Simulation summary

Task: estimate the r²SCAN ΔSCF on r²SCAN+rVV10 geometries result for an O atom (bonded to O, and to Ge of the surface; one of 2 alike) of intact adsorbed O3 on bare Ge(100) p(2×2) surface with tilted dimers (coverage 0.78 per nm²) (remark: not checked against measurements; at best metastable, as a reacted form is lower).
Answer: O 1s initial-state shift vs O bound to O in gaseous O3 -2.02 eV

Q: What does HSE06 on r²SCAN geometries give for an O atom (bonded to 1 In, 2 Ga and 1 Zn; 2.47 Å from the defect) at interstitial H (charge +1; as a hydroxyl; nearest metals Zn at 2.4 Å, Ga at 2.4 Å, In at 2.4 Å, Zn at 2.6 Å and In at 2.7 Å) in amorphous indium gallium zinc oxide with an atomic ratio of In:Ga:Zn = 2:1:3 (remark: such values missed their lab check; a learned potential made the glass; includes a lasting rearrangement of the glass)?
A: The C_Q(¹⁷O) is -3.49 MHz.

Task: estimate the r²SCAN+rVV10 result for the reaction Si-C + HCl → Si-Cl + H-C of one molecule with one Si-C bond in hydrogenated amorphous silicon carbon nitride (SiCN:H) with 21 at.% H (model composition Si46N32C26H28) (at one 1.96 Å bond picked for a low transition state and as typical, with the attacked Si bonded to 2 N and 2 C, and the leaving C to 1 H and 3 Si at angles of 106°, 114° and 120° to the bond) (remark: this method missed its lab check on reaction energies; the glass is a bond-switching model; this glass's gap and easiest reactions may be those of defects).
Answer: ΔG of reaction at 25 °C, 1 bar per gas -0.67 eV, ΔG of reaction at 400 °C, 1 bar per gas -0.07 eV and ΔG of reaction at 900 °C, 1 bar per gas 0.71 eV

Q: What does DFT-LDA give for BaZrO3 perovskite (1 Al replacing Zr, 1 H interstitial, 8-f.u. cell) (lowest arrangement found, stress-free, space group P1, pseudocubic axes a ≤ b ≤ c) (remark: not checked against measurements; functionals disagree on whether it's polar; includes local shifts around the defects)?
A: The average polar displacement of Zr along a is 0.010 angstrom, the average polar displacement of Zr along b is 0.001 angstrom and the average c-axis polar displacement of zirconium atoms is 0.032 angstrom.

Q: What does optB88-vdW//rev-vdW-DF2 give for an adlayer of SiH on Rh(100) (1.16 nm² cell) (remark: a forced packing, past saturation)?
A: The average formation energy per adsorbate at a coverage of 14.6 nm⁻², relative to gas-phase SiH4 and H2 is -1.47 eV.

Task: estimate the r²SCAN-D4//ωB97X-D3(BJ) result for the gas-phase ion-pair formation e⁻ + SeH(NMe2) → SeH⁻ + NMe2⁺ (rearranged) + e⁻ (remark: not checked against measurements).
Answer: Eth (thermochemical, 0 K) 5.69 eV

Task: estimate the LAK with a full core hole on r²SCAN geometries result for an O atom (neighbours Zn at 1.83 Å (which has 3 O), Ga at 1.84 Å (4 O), In at 2.15 Å (6 O); 3.07 Å from the defect) at an O vacancy (charge +2; the missing O was bonded to 1 Ga and 3 Zn; nearest metals Ga at 2.3 Å, Zn at 2.6 Å, Zn at 3.1 Å, Zn at 3.5 Å and Ga at 3.6 Å) in low-density amorphous InGaZnO4 (5.53 g/cm³) (1 eV broadening, energy scale calibrated to ZnO's measured peak) (remark: such values missed their lab check; a learned potential made the glass).
Answer: oxygen K-edge photoabsorption onset (defined by σ reaching 0.25 Mb) 531.42 eV, absorption-weighted mean photon energy ⟨E⟩ at the O K edge from 528 to 548 eV 538.43 eV, oxygen K-edge absorption peak energy (1st of 2 peaks) 534.3 eV and O K-edge absorption peak energy (2nd of 2 peaks) 537.6 eV

Task: estimate the G0W0@ωB97X-D3(BJ)//ωB97X-D3(BJ) result for gaseous Zn(SiH3)2 (name: bis(silyl)zinc).
Answer: binding energy of the occupied level numbered 1 from the HOMO, degenerate sets counted once 8.9 eV